r²SCAN+rVV10 gives Co1 Fe3 Ta4 V4 (P4/nbm) a density of states within about 0.4 eV of the Fermi level of 1.143 states/eV per atom and an energy of mixing from TaVCo and TaVFe in the P4/nbm structure of -1.569 meV/atom.

HISS gives a neutral Ti vacancy (next to 4 Ge and 6 Si) in Ti3TaGe2Si6 (C222) (48-atom cell) a density of states within about 0.4 eV of the Fermi level of 0.217 states/eV per atom.